Simulation summary

According to r²SCAN, orthorhombic Be₅F₂₀Hg₂Mg₃ in Fddd, #70 has a rigidity modulus of 32 GPa and a Young's modulus (Y) of 86 GPa. At the r²SCAN level, rhombohedral BiCa₂O₆Ta(11-20) surface in R3, #146 shows a surface formation energy of 1.06 J/m^2. At the HSE level, GeSiHCl in P3m1 shows a computed smallest direct band-gap energy E_g,dir of 2.37 eV and a computed band gap with SOC of 2.31 eV. According to r²SCAN, tetragonal HfO₄Zr in P-4m2, #115 has an average volume per atom of 11.2 Å3/atom. At the r²SCAN level, hexagonal C₈Zr in P6/mmm, #191 (remark: the magnetic order is undecided) shows a maximum local magnetic moment of 0.37 μB, a magnetization of 0.00 T, a Fermi-level spin polarization magnitude of 0.00 % and an energy change from FM to the most stable non-FM ordering of -3 meV per magnetic atom. At the r²SCAN level, tetragonal Mo₁₄W in I4/m, #87 shows an average volume per atom of 15.7 Å3/atom. According to r2SCAN+rVV10, AgAl3Sb2Te2 in P-4m2 has an average volume per atom of 29.8 Å3/atom. At the optB86b-vdW level, triclinic Bi₅F₃HgN₄O₁₇ in P1, #1 shows an average volume per atom of 13.2 Å3/atom. At the r2SCAN+rVV10 level, trigonal CdLaPSe in P3m1, #156 shows a rigidity modulus of 21 GPa and a Young's modulus (Y) of 56 GPa. According to derived from HSE06, and from the study of self-trapping (r2SCAN+rVV10, with the carrier's self-interaction removed), with any spin-orbit correction, triclinic BiF₈Sb in P-1, #2 has a computed E_g (incl. any SOC shift) − small electron polaron level depth of 2.20 eV. According to r2SCAN+rVV10, orthorhombic N₂₀Rb₄Ta₅W₁₀ in Pmm2, #25 has a formation energy per atom of -0.81 eV atom⁻¹. According to GGA-PBEsol, tetragonal IrSnTi₂ in I4/mmm, #139 has a density of 9.83 g cm⁻³, an energy above the convex hull of competing phases of 75 meV atom⁻¹ and a N(E_F) of 0.76 per eV per atom.